Computed values

We ran r2SCAN on ZnAlSiN3 (P2_1) (remark: without LO-TO splitting) and found that its maximum zone-center phonon frequency (no LO-TO splitting) is 908 cm^-1.